Computed values

Formula	Symmetry	Functional	Result
hafnium zirconium oxide HfZr₃O	Pm3̄m	MACE-MPA-0 (machine-learned potential)	Hill shear modulus 52.64 GPa; modulus of elasticity (Hill average) 138.4 GPa; C11 164.7 GPa; C12 104.8 GPa; C44 76.80 GPa; Poisson's ratio (Voigt–Reuss–Hill average) 0.315
thallium tin bromide TlSnBr₃	R3c	PET-OMat-S (machine-learned potential)	heat of formation -0.97 eV/atom